First-principles data

We ran transition-state theory on HSE06-D3(BJ)//r2SCAN+rVV10 on the reaction Ge-O-H* + InMe3 → Ge-O-InMe2* + CH4 (next cycle's ligand exchange; following O-H* + GeCl4 → O-GeCl3* + HCl and then O-GeCl3* + H2O → O-GeCl2(OH)* + HCl and then O-GeCl2(OH)* + H2O → O-GeCl(OH)2* + HCl and then O-GeCl(OH)2* + H2O → O-Ge(OH)3* + HCl; the grafted Ge is bonded to one O of the surface) on α-cristobalite SiO₂(101) surface with 4.9 single silanol groups/nm² (simulation cell of area 1.63 nm²) (remark: r2SCAN+rVV10 missed its lab check on barriers) and found that its log10 of the rate constant of crossing the barrier in s⁻¹ (from the adsorbed state, 300 °C) is 7.3 and its log10 of the rate constant of crossing the barrier in s⁻¹ (from the adsorbed state, 400 °C) is 8.1.